Calculated properties

1. the second transition state in the aqueous cleavage of the Si-O bond of SiH3-OH by HF2⁻, 3 further explicit waters, etchant at 1 mol/L, associative path; at this point: 2 H transfers: B3LYP-D4/C-PCM d(Si–O) for the bond to the leaving group 1.871 Å, imaginary frequency magnitude 539 1/cm
2. first intermediate in the aqueous cleavage of the Si-O bond of Si(NH2)3-OSiH3 (a cluster model of silicon oxynitride) by acid hydrolysis with H3O⁺, 3 further explicit waters, etchant at 1 mol/L, associative path; at this point: adduct: B3LYP-D4/C-PCM d(Si–O) for the bond to the leaving group 1.660 Å